Cd7S5Se2 (No. 160); PET-OMAD-S (machine-learned potential); bulk modulus B0: 58 GPa
W5Nb (No. 164); HSE06 hybrid DFT; bulk modulus B0: 305 GPa
Li5PSe (No. 123); MACE-MPA-0 (machine-learned potential); bulk modulus B0: 42 GPa
Sn2Mn2Sr (No. 139); HSE06 hybrid DFT (remark: doubtful: the cell is unstable against strain in DFT); bulk modulus B0: 48 GPa
Heusler AlRu2Ta (No. 225); PET-OMAD-S (machine-learned potential); bulk modulus B0: 237 GPa
ordered Hg0.5Zn0.5Se (No. 33); MACE-MPA-0 (machine-learned potential); bulk modulus B0: 48 GPa
Zn6HfMg2 (No. 191); GGA-PBEsol; bulk modulus B0: 83 GPa
Al5P3Se3 (No. 25); MACE-MPA-0 (machine-learned potential); bulk modulus B0: 58 GPa